First-principles data

[SevenNet-l3i5 (machine-learned potential)] CsMnI3 [P63/mmc]: enthalpy of formation = -1.03 eV atom⁻¹
[MACE-MPA-0 (machine-learned potential)] Ru2Si [P-62m]: enthalpy of formation = -0.28 eV atom⁻¹
[MACE-MPA-0 (machine-learned potential)] ZrMgK2O4 [F-43m]: enthalpy of formation = -2.43 eV atom⁻¹
[GGA-PBE] ordered Mg0.5Hg1.5SnSe4 [C2]: enthalpy of formation = -0.40 eV atom⁻¹
[PW91] Pt2Si3 [P-3m1] (remark: doubtful: it includes the strain energy of another functional's geometry): enthalpy of formation = -0.33 eV atom⁻¹
[WC] AuAgSb [P4/nmm] (remark: doubtful: it includes the strain energy of another functional's geometry): enthalpy of formation = 0.29 eV atom⁻¹
[GGA-PBEsol] InAg2Ge [Fm-3m]: enthalpy of formation = 0.14 eV atom⁻¹
[LAK] Nb2SeTe3 [P3m1] (remark: doubtful: it includes the strain energy of another functional's geometry): enthalpy of formation = -0.48 eV atom⁻¹
[MACE-MPA-0 (machine-learned potential)] Zn3P2O8 [C2/c]: enthalpy of formation = -2.11 eV atom⁻¹; vs measured: Zn3P2O8 (phase not stated): formation enthalpy -2892 kJ/mol (298 K)
[GGA-PBE] ordered Co2Ge0.5Si0.5 [P-6m2]: enthalpy of formation = -0.22 eV atom⁻¹
[rev-vdW-DF2] Mo4STe7 [Cm]: enthalpy of formation = -0.33 eV atom⁻¹
[SevenNet-0 (machine-learned potential)] BaGe2O5 [P-1]: enthalpy of formation = -2.01 eV atom⁻¹
[MACE-MPA-0 (machine-learned potential)] PbTiBa2O6 [P4mm]: enthalpy of formation = -2.53 eV atom⁻¹
[GGA-PBEsol] Pt2Mo2SeTe7 [Pm] (remark: doubtful: it includes the strain energy of another functional's geometry): enthalpy of formation = -0.26 eV atom⁻¹
[r²SCAN] PbZrSr2O6 [Fm-3m]: enthalpy of formation = -2.74 eV atom⁻¹
[GGA-PBE] ReSeTe [P-3m1] (remark: doubtful: it includes the strain energy of another functional's geometry): enthalpy of formation = 0.18 eV atom⁻¹